r2SCAN run on LaTa2Ir2 intermetallic (space group I4/mmm, No. 139) finished: stiffness coefficient c11 = 266 GPa, stiffness coefficient c12 = 130 GPa, stiffness coefficient c13 = 116 GPa, stiffness coefficient c33 = 200 GPa, stiffness coefficient c44 = 52.5 GPa, stiffness coefficient c66 = 71.7 GPa